Computed values

Cd2Ag2ScLaP4 (P3m1), (2,2) superlattice / HSE / formation enthalpy -0.70 eV/atom
PtRuV2 (Pmmm), (1,1) superlattice / SevenNet-l3i5 (machine-learned potential) / formation enthalpy -0.34 eV/atom
ordered Ba0.75Sr0.25CaSn0.5Si0.5 (P1), (2,2) superlattice / r²SCAN / formation enthalpy -0.67 eV/atom
CrNbB3 (Amm2), (1,1) superlattice / r²SCAN (remark: doubtful: it includes the strain energy of another functional's geometry) / formation enthalpy -0.53 eV/atom
ordered Zr0.5Ti0.5Pd2 (Cmmm) / GGA-PBEsol / formation enthalpy -0.68 eV/atom
NiAg (Cmmm) / PET-OMat-S (machine-learned potential) / formation enthalpy 0.17 eV/atom
RhCoBaAsP (C222), (2,2) superlattice / PET-OMat-S (machine-learned potential) / formation enthalpy -0.79 eV/atom
Sc3GeS2 (Immm) / revTPSS (remark: doubtful: it includes the strain energy of another functional's geometry) / formation enthalpy -1.66 eV/atom
PtV2Nb2 (P2/c), (2,2) superlattice / OFR2 (remark: doubtful: it includes the strain energy of another functional's geometry) / formation enthalpy -0.20 eV/atom
BaSrC4 (C2/m), 2 + 2 superlattice / r²SCAN / formation enthalpy -0.19 eV/atom
MgLa2N2 (I4/mmm) / PET-OMAD-S (machine-learned potential) / formation enthalpy -1.02 eV/atom
AuAlS2 (P3m1) / RPA@r2SCAN / formation enthalpy -0.79 eV/atom
Ba2Sr2SbBiO (I4mm), (1,1) superlattice / MACE-MPA-0 (machine-learned potential) / formation enthalpy -1.47 eV/atom
tungsten diboride (R-3m) / WC (remark: doubtful: it includes the strain energy of another functional's geometry) / formation enthalpy -0.41 eV/atom
Pt3Pd3Ta2Mg4 (P4/mmm), (1,1) superlattice / DFT-LDA (remark: doubtful: it includes the strain energy of another functional's geometry) / formation enthalpy -0.69 eV/atom
Pd3Cu2Sb (Cmmm) / r2SCAN+SOC (remark: doubtful: it includes the strain energy of another functional's geometry) / formation enthalpy -0.24 eV/atom